Relaxed structures from a DFT study of interstitial Na at the 30° Shockley partial in Ge (Fd-3m)

They can include metastable forms and reference structures, such as a clean host or a free molecule. Learned potentials proposed many of the starting structures, and made any amorphous part.

The defect in the dipole's cell (Ge576Na, net moment 0.6 μB), relaxed in r2SCAN:
577
Lattice="21.4749 -19.7064 0.976 20.3655 19.7064 -0.8394 0 0 16.0607" pbc="T T T"
Ge 12.516 9.417 -0.336
Ge 28.771 10.254 -0.281
Ge 17.225 6.141 -0.162
Ge 26.491 6.964 -0.194
Ge 26.472 9.414 -0.2
Ge 14.855 10.229 -0.212
Ge 14.884 12.699 -0.187
Ge 21.941 2.858 -0.056
Ge 17.279 3.683 -0.094
Ge 24.242 3.686 -0.085
Ge 24.187 6.139 -0.139
Ge 19.546 6.956 -0.134
Ge 19.527 9.414 -0.147
Ge 21.846 10.232 -0.145
Ge 21.855 12.69 -0.113
Ge 17.223 13.511 -0.12
Ge 24.169 13.513 -0.142
Ge 24.206 15.969 -0.073
Ge 17.287 15.972 -0.035
Ge 19.624 16.806 -0.015
Ge 19.746 -0.419 0.084
Ge 15.199 0.402 0.074
Ge 22.044 0.403 0.059
Ge 12.934 -0.432 0.157
Ge 12.97 -2.901 0.289
Ge 26.889 -2.876 0.261
Ge 29.33 -6.953 0.422
Ge 10.748 -6.301 0.461
Ge 31.667 -6.098 0.528
Ge 10.741 -3.895 0.46
Ge 31.672 -3.598 0.462
Ge 8.411 -7.022 0.584
Ge 6.142 -2.896 0.704
Ge 34.051 -2.857 0.901
Ge 6.201 -0.412 0.878
Ge 3.945 0.426 0.977
Ge 41.293 -0.428 1.113
Ge 39.008 0.419 1.178
Ge 4.231 2.884 1.199
Ge 6.599 3.684 1.277
Ge 34.323 -0.419 1.424
Ge 6.647 6.151 1.367
Ge 34.57 3.776 1.501
Ge 34.589 6.216 1.545
Ge 8.996 6.936 1.579
Ge 11.347 10.263 1.643
Ge 13.712 6.131 1.748
Ge 29.955 7.012 1.674
Ge 29.945 9.452 1.694
Ge 9.598 -0.654 1.795
Ge 11.435 2.806 1.754
Ge 32.265 3.01 1.752
Ge 13.754 3.666 1.835
Ge 27.664 6.156 1.8
Ge 16.04 6.954 1.829
Ge 16.031 9.418 1.809
Ge 25.313 10.228 1.818
Ge 25.314 12.677 1.844
Ge 18.458 2.86 1.937
Ge 25.416 2.865 1.921
Ge 20.77 3.679 1.941
Ge 27.707 3.702 1.853
Ge 20.712 6.135 1.882
Ge 23.024 6.955 1.87
Ge 23.003 9.409 1.859
Ge 18.36 10.233 1.858
Ge 18.378 12.694 1.89
Ge 20.703 13.515 1.905
Ge 30.11 -0.394 2.014
Ge 25.552 0.41 2.014
Ge 20.756 15.974 1.983
Ge 23.077 16.805 1.96
Ge 16.286 -0.422 2.134
Ge 23.252 -0.421 2.055
Ge 11.748 0.381 2.138
Ge 18.586 0.406 2.09
Ge 18.765 -16.815 2.194
Ge 21.088 -15.986 2.171
Ge 21.14 -13.527 2.248
Ge 21.067 -3.692 2.205
Ge 16.421 -2.877 2.225
Ge 23.379 -2.875 2.209
Ge 16.531 -12.683 2.31
Ge 23.466 -12.71 2.263
Ge 16.527 -10.234 2.334
Ge 23.482 -10.248 2.294
Ge 18.839 -9.418 2.293
Ge 25.811 -9.435 2.342
Ge 18.814 -6.965 2.279
Ge 25.8 -6.971 2.32
Ge 14.174 -6.165 2.348
Ge 21.127 -6.148 2.267
Ge 14.129 -3.711 2.293
Ge 28.087 -3.684 2.313
Ge 28.13 -6.15 2.403
Ge 9.582 -3.01 2.434
Ge 30.408 -2.825 2.399
Ge 30.493 -10.285 2.509
Ge 11.897 -9.458 2.458
Ge 11.882 -7.019 2.481
Ge 32.27 0.638 2.482
Ge 32.845 -6.957 2.574
Ge 7.255 -6.218 2.611
Ge 7.277 -3.779 2.656
Ge 35.196 -6.178 2.79
Ge 7.575 0.373 2.802
Ge 35.251 -3.713 2.89
Ge 37.615 -2.903 2.96
Ge 2.83 -0.429 2.978
Ge 0.547 0.415 3.04
Ge 37.913 -0.446 3.186
Ge 35.67 0.415 3.327
Ge 7.799 2.822 3.265
Ge 35.705 2.9 3.458
Ge 10.175 6.075 3.623
Ge 33.432 7.017 3.572
Ge 10.17 3.58 3.688
Ge 31.084 3.892 3.71
Ge 31.095 6.3 3.694
Ge 12.511 6.933 3.728
Ge 12.517 9.417 3.68
Ge 28.787 10.239 3.733
Ge 26.503 6.97 3.817
Ge 26.478 9.42 3.813
Ge 14.854 10.232 3.806
Ge 14.879 12.704 3.837
Ge 14.949 2.851 3.886
Ge 28.859 2.893 3.861
Ge 17.271 3.676 3.924
Ge 24.251 3.684 3.928
Ge 17.218 6.136 3.854
Ge 24.198 6.139 3.873
Ge 19.54 6.953 3.881
Ge 19.526 9.412 3.867
Ge 21.845 10.233 3.87
Ge 21.861 12.692 3.9
Ge 17.218 13.512 3.903
Ge 24.179 13.514 3.87
Ge 24.227 15.972 3.937
Ge 28.904 0.425 3.984
Ge 21.949 2.86 3.956
Ge 17.275 15.973 3.992
Ge 19.611 16.804 4.008
Ge 19.794 -0.416 4.085
Ge 26.641 -0.42 4.072
Ge 15.073 0.399 4.122
Ge 22.092 0.406 4.06
Ge 22.219 -16.819 4.17
Ge 17.643 -15.975 4.23
Ge 24.558 -15.99 4.192
Ge 17.594 -3.696 4.231
Ge 24.558 -3.699 4.24
Ge 19.896 -2.871 4.202
Ge 12.766 -0.458 4.236
Ge 17.676 -13.518 4.297
Ge 24.619 -13.529 4.273
Ge 19.991 -12.7 4.266
Ge 26.959 -12.719 4.34
Ge 19.996 -10.242 4.296
Ge 22.316 -9.427 4.298
Ge 15.346 -6.97 4.343
Ge 22.294 -6.969 4.284
Ge 24.616 -6.157 4.311
Ge 17.652 -6.149 4.288
Ge 12.971 -2.904 4.311
Ge 26.873 -2.868 4.279
Ge 13.07 -10.259 4.434
Ge 26.986 -10.249 4.363
Ge 15.369 -9.42 4.352
Ge 29.336 -6.954 4.437
Ge 29.326 -9.437 4.488
Ge 10.7 -6.171 4.485
Ge 31.675 -6.101 4.541
Ge 10.683 -3.709 4.492
Ge 31.691 -3.607 4.471
Ge 8.407 -7.02 4.6
Ge 6.185 -2.926 4.709
Ge 6.398 -0.46 4.824
Ge 34.079 -2.868 4.893
Ge 4.096 0.406 4.942
Ge 32.318 0.638 5.022
Ge 41.238 -0.431 5.177
Ge 4.253 2.875 5.202
Ge 34.462 -0.436 5.284
Ge 38.956 0.414 5.254
Ge 6.614 3.675 5.272
Ge 6.657 6.145 5.371
Ge 34.59 3.788 5.486
Ge 32.294 3.008 5.613
Ge 34.595 6.223 5.554
Ge 9.002 6.934 5.589
Ge 29.948 7.026 5.738
Ge 29.942 9.461 5.737
Ge 11.347 10.264 5.659
Ge 11.403 2.789 5.784
Ge 13.701 6.119 5.768
Ge 27.658 6.164 5.823
Ge 16.034 6.945 5.846
Ge 16.03 9.41 5.824
Ge 25.311 10.225 5.833
Ge 30.243 -0.382 5.919
Ge 18.463 2.861 5.949
Ge 25.407 2.867 5.946
Ge 13.736 3.648 5.856
Ge 27.695 3.711 5.864
Ge 20.715 6.135 5.894
Ge 23.026 6.954 5.88
Ge 23.002 9.408 5.872
Ge 18.36 10.227 5.872
Ge 18.384 12.688 5.903
Ge 25.308 12.674 5.865
Ge 20.709 13.513 5.917
Ge 20.772 3.68 5.952
Ge 20.766 15.972 5.992
Ge 23.089 16.806 5.967
Ge 16.324 -0.423 6.098
Ge 23.221 -0.422 6.102
Ge 18.613 0.407 6.07
Ge 25.51 0.412 6.073
Ge 18.758 -16.818 6.221
Ge 21.082 -15.984 6.194
Ge 21.064 -3.693 6.223
Ge 16.426 -2.878 6.231
Ge 23.373 -2.875 6.227
Ge 21.136 -13.525 6.267
Ge 16.536 -12.678 6.319
Ge 23.462 -12.704 6.282
Ge 16.529 -10.23 6.349
Ge 23.482 -10.243 6.31
Ge 18.84 -9.417 6.309
Ge 18.812 -6.963 6.299
Ge 25.806 -6.964 6.334
Ge 21.125 -6.148 6.285
Ge 14.135 -3.714 6.314
Ge 28.1 -3.669 6.321
Ge 11.575 0.356 6.261
Ge 11.897 -9.459 6.444
Ge 25.813 -9.43 6.359
Ge 11.887 -7.023 6.443
Ge 14.179 -6.166 6.356
Ge 28.138 -6.14 6.412
Ge 30.433 -2.813 6.397
Ge 30.495 -10.286 6.523
Ge 32.841 -6.956 6.593
Ge 7.247 -6.223 6.632
Ge 9.548 -2.999 6.584
Ge 7.254 -3.787 6.704
Ge 35.186 -6.167 6.813
Ge 35.233 -3.697 6.916
Ge 2.901 -0.427 6.937
Ge 7.388 0.411 6.927
Ge 37.592 -2.892 6.984
Ge 0.617 0.415 7.013
Ge 37.759 -0.424 7.244
Ge 9.527 -0.647 7.259
Ge 7.763 2.844 7.299
Ge 35.465 0.451 7.37
Ge 35.662 2.918 7.476
Ge 10.166 6.08 7.642
Ge 33.432 7.022 7.583
Ge 10.152 3.586 7.71
Ge 31.143 3.723 7.688
Ge 31.137 6.182 7.697
Ge 12.505 6.933 7.744
Ge 12.516 9.416 7.694
Ge 28.769 10.258 7.749
Ge 26.489 6.968 7.835
Ge 26.471 9.416 7.83
Ge 14.855 10.23 7.819
Ge 14.884 12.7 7.844
Ge 29.05 0.45 7.929
Ge 14.965 2.85 7.898
Ge 28.862 2.898 7.863
Ge 17.28 3.683 7.937
Ge 24.238 3.687 7.944
Ge 17.225 6.141 7.869
Ge 24.186 6.14 7.891
Ge 19.547 6.955 7.896
Ge 19.528 9.413 7.883
Ge 21.847 10.232 7.886
Ge 21.855 12.69 7.918
Ge 17.223 13.512 7.91
Ge 24.169 13.512 7.888
Ge 21.938 2.858 7.974
Ge 17.286 15.973 7.994
Ge 24.207 15.969 7.958
Ge 19.624 16.806 8.015
Ge 19.743 -0.419 8.113
Ge 26.75 -0.416 8.051
Ge 15.2 0.403 8.104
Ge 22.04 0.403 8.086
Ge 22.236 -16.819 8.178
Ge 17.619 -15.98 8.248
Ge 24.573 -15.992 8.197
Ge 17.585 -3.694 8.249
Ge 19.887 -2.873 8.219
Ge 12.935 -0.431 8.187
Ge 17.665 -13.521 8.313
Ge 24.627 -13.531 8.281
Ge 19.983 -12.703 8.284
Ge 26.967 -12.726 8.349
Ge 19.995 -10.244 8.312
Ge 22.316 -9.427 8.315
Ge 22.298 -6.968 8.298
Ge 24.621 -6.152 8.325
Ge 17.641 -6.149 8.305
Ge 24.563 -3.692 8.252
Ge 12.97 -2.901 8.319
Ge 26.885 -2.868 8.288
Ge 26.988 -10.255 8.376
Ge 13.052 -10.239 8.449
Ge 15.363 -9.425 8.367
Ge 15.335 -6.975 8.361
Ge 29.325 -9.438 8.501
Ge 29.33 -6.954 8.452
Ge 10.748 -6.3 8.491
Ge 10.741 -3.894 8.49
Ge 31.672 -3.601 8.491
Ge 8.41 -7.019 8.614
Ge 31.666 -6.098 8.559
Ge 6.143 -2.897 8.734
Ge 34.042 -2.846 8.921
Ge 6.202 -0.413 8.91
Ge 3.946 0.426 9.009
Ge 41.297 -0.429 9.146
Ge 39.014 0.417 9.209
Ge 4.231 2.883 9.23
Ge 6.6 3.684 9.307
Ge 34.284 -0.397 9.378
Ge 6.647 6.15 9.397
Ge 34.568 3.778 9.524
Ge 34.587 6.216 9.57
Ge 8.996 6.935 9.61
Ge 32.26 3.02 9.731
Ge 29.952 7.023 9.7
Ge 29.942 9.459 9.726
Ge 11.348 10.262 9.673
Ge 9.599 -0.654 9.826
Ge 11.435 2.807 9.784
Ge 13.712 6.132 9.778
Ge 27.662 6.164 9.829
Ge 16.032 9.418 9.84
Ge 25.313 10.228 9.849
Ge 25.409 2.867 9.95
Ge 13.755 3.666 9.865
Ge 27.698 3.711 9.875
Ge 20.713 6.135 9.913
Ge 16.041 6.954 9.86
Ge 23.025 6.955 9.901
Ge 23.003 9.409 9.89
Ge 18.36 10.233 9.888
Ge 18.378 12.694 9.92
Ge 25.314 12.677 9.876
Ge 20.703 13.515 9.936
Ge 30.079 -0.407 10.009
Ge 25.537 0.411 10.035
Ge 18.458 2.859 9.969
Ge 20.769 3.679 9.972
Ge 20.756 15.973 10.013
Ge 23.077 16.805 9.991
Ge 23.242 -0.421 10.083
Ge 18.587 0.406 10.121
Ge 18.767 -16.817 10.224
Ge 21.089 -15.987 10.202
Ge 21.065 -3.693 10.235
Ge 23.376 -2.875 10.238
Ge 16.287 -0.421 10.165
Ge 11.749 0.381 10.168
Ge 21.14 -13.528 10.278
Ge 16.529 -12.683 10.338
Ge 23.466 -12.71 10.293
Ge 23.481 -10.249 10.324
Ge 18.838 -9.419 10.322
Ge 18.813 -6.965 10.309
Ge 25.798 -6.972 10.35
Ge 21.126 -6.148 10.297
Ge 14.129 -3.71 10.324
Ge 28.081 -3.686 10.339
Ge 16.421 -2.877 10.255
Ge 32.232 0.646 10.287
Ge 16.527 -10.234 10.363
Ge 25.81 -9.436 10.372
Ge 14.174 -6.163 10.379
Ge 28.127 -6.152 10.431
Ge 30.401 -2.829 10.422
Ge 30.493 -10.285 10.539
Ge 11.896 -9.455 10.488
Ge 11.882 -7.017 10.511
Ge 9.582 -3.01 10.465
Ge 32.845 -6.959 10.601
Ge 7.255 -6.217 10.643
Ge 7.278 -3.779 10.688
Ge 35.193 -6.171 10.817
Ge 7.576 0.373 10.833
Ge 35.244 -3.703 10.91
Ge 37.611 -2.901 10.987
Ge 2.831 -0.429 11.01
Ge 0.547 0.415 11.072
Ge 37.893 -0.443 11.207
Ge 35.639 0.407 11.309
Ge 7.8 2.822 11.296
Ge 35.702 2.891 11.477
Ge 33.432 7.017 11.598
Ge 10.171 3.58 11.718
Ge 31.08 3.898 11.697
Ge 10.175 6.076 11.653
Ge 31.093 6.304 11.717
Ge 12.517 9.417 11.71
Ge 12.511 6.933 11.758
Ge 26.502 6.971 11.848
Ge 26.478 9.421 11.845
Ge 14.853 10.235 11.836
Ge 28.788 10.239 11.766
Ge 14.95 2.851 11.917
Ge 28.854 2.904 11.879
Ge 17.218 6.136 11.885
Ge 24.198 6.139 11.905
Ge 19.54 6.953 11.912
Ge 19.526 9.412 11.897
Ge 21.846 10.233 11.901
Ge 14.877 12.708 11.864
Ge 21.861 12.692 11.93
Ge 17.216 13.513 11.932
Ge 24.179 13.514 11.901
Ge 28.873 0.436 11.966
Ge 21.949 2.86 11.988
Ge 17.272 3.676 11.955
Ge 24.25 3.684 11.958
Ge 17.274 15.974 12.017
Ge 24.227 15.972 11.968
Ge 19.609 16.805 12.037
Ge 19.794 -0.416 12.118
Ge 26.621 -0.422 12.092
Ge 22.092 0.406 12.093
Ge 22.219 -16.82 12.201
Ge 24.558 -15.99 12.223
Ge 19.896 -2.871 12.233
Ge 15.074 0.399 12.153
Ge 17.638 -15.977 12.255
Ge 17.674 -13.52 12.324
Ge 24.619 -13.529 12.304
Ge 19.989 -12.702 12.296
Ge 19.994 -10.244 12.326
Ge 22.314 -9.428 12.328
Ge 22.292 -6.97 12.314
Ge 24.614 -6.158 12.341
Ge 17.652 -6.15 12.318
Ge 17.594 -3.696 12.262
Ge 24.554 -3.7 12.269
Ge 12.972 -2.904 12.342
Ge 26.869 -2.87 12.305
Ge 12.766 -0.458 12.266
Ge 26.959 -12.72 12.37
Ge 26.985 -10.25 12.393
Ge 15.369 -9.42 12.381
Ge 15.346 -6.97 12.373
Ge 13.069 -10.259 12.463
Ge 29.325 -9.439 12.517
Ge 29.334 -6.956 12.465
Ge 10.7 -6.171 12.516
Ge 10.683 -3.709 12.523
Ge 31.69 -3.613 12.493
Ge 8.408 -7.02 12.633
Ge 31.673 -6.106 12.568
Ge 6.185 -2.926 12.74
Ge 32.287 0.635 12.824
Ge 34.075 -2.867 12.918
Ge 6.399 -0.461 12.855
Ge 4.097 0.405 12.973
Ge 41.228 -0.43 13.205
Ge 4.253 2.874 13.233
Ge 34.432 -0.425 13.281
Ge 38.942 0.416 13.275
Ge 6.614 3.675 13.303
Ge 6.657 6.145 13.401
Ge 34.59 3.779 13.506
Ge 32.287 3.002 13.588
Ge 34.595 6.217 13.579
Ge 9.002 6.934 13.62
Ge 11.347 10.264 13.689
Ge 11.403 2.789 13.815
Ge 13.701 6.119 13.798
Ge 29.952 7.017 13.767
Ge 29.945 9.455 13.769
Ge 30.21 -0.399 13.868
Ge 13.736 3.648 13.886
Ge 27.698 3.71 13.891
Ge 20.715 6.135 13.925
Ge 27.659 6.162 13.854
Ge 16.033 6.946 13.876
Ge 23.026 6.954 13.911
Ge 16.029 9.412 13.853
Ge 23.002 9.407 13.903
Ge 18.359 10.228 13.902
Ge 25.311 10.225 13.865
Ge 18.383 12.689 13.932
Ge 25.308 12.673 13.897
Ge 20.708 13.513 13.947
Ge 18.463 2.86 13.98
Ge 25.409 2.867 13.976
Ge 20.773 3.68 13.984
Ge 20.764 15.973 14.021
Ge 23.088 16.806 13.997
Ge 16.324 -0.423 14.13
Ge 23.224 -0.422 14.135
Ge 18.614 0.407 14.103
Ge 25.515 0.412 14.105
Ge 18.753 -16.817 14.248
Ge 21.079 -15.985 14.224
Ge 21.134 -13.526 14.297
Ge 16.535 -12.68 14.346
Ge 23.46 -12.705 14.312
Ge 23.481 -10.244 14.34
Ge 18.84 -9.418 14.34
Ge 18.812 -6.964 14.329
Ge 21.125 -6.149 14.315
Ge 14.135 -3.715 14.345
Ge 21.064 -3.693 14.254
Ge 28.093 -3.673 14.348
Ge 16.426 -2.878 14.262
Ge 23.374 -2.876 14.257
Ge 11.575 0.356 14.292
Ge 16.528 -10.231 14.378
Ge 25.812 -9.431 14.389
Ge 25.804 -6.966 14.364
Ge 14.18 -6.167 14.387
Ge 28.137 -6.144 14.441
Ge 30.427 -2.822 14.415
Ge 11.898 -9.461 14.474
Ge 11.887 -7.025 14.474
Ge 30.494 -10.286 14.553
Ge 32.84 -6.956 14.622
Ge 9.548 -2.999 14.615
Ge 7.247 -6.223 14.664
Ge 7.254 -3.787 14.736
Ge 35.185 -6.166 14.843
Ge 35.232 -3.695 14.944
Ge 37.591 -2.9 15.013
Ge 2.898 -0.426 14.966
Ge 0.612 0.416 15.041
Ge 7.389 0.411 14.957
Ge 9.528 -0.648 15.289
Ge 37.757 -0.432 15.27
Ge 7.763 2.844 15.33
Ge 35.456 0.442 15.402
Ge 35.658 2.917 15.507
Ge 33.443 7.018 15.612
Na 32.272 0.713 15.683
Ge 10.152 3.587 15.741
Ge 31.152 3.714 15.723
Ge 10.166 6.08 15.673
Ge 31.149 6.18 15.729
Ge 12.505 6.934 15.775
Ge 14.965 2.85 15.928
Ge 28.863 2.893 15.893
Ge 29.061 0.44 15.957
Ge 26.755 -0.426 16.085
Ge 22.234 -16.819 16.208
Ge 24.571 -15.992 16.227
Ge 19.888 -2.873 16.25
Ge 17.618 -15.979 16.277
Ge 17.663 -13.52 16.343
Ge 24.626 -13.53 16.311
Ge 19.982 -12.703 16.314
Ge 19.995 -10.244 16.342
Ge 22.316 -9.427 16.345
Ge 22.299 -6.967 16.328
Ge 17.641 -6.149 16.336
Ge 17.586 -3.694 16.279
Ge 24.564 -3.693 16.283
Ge 26.967 -12.726 16.38
Ge 26.988 -10.254 16.407
Ge 15.364 -9.426 16.398
Ge 15.335 -6.976 16.392
Ge 24.622 -6.153 16.355
Ge 13.053 -10.241 16.479
Ge 29.325 -9.438 16.532
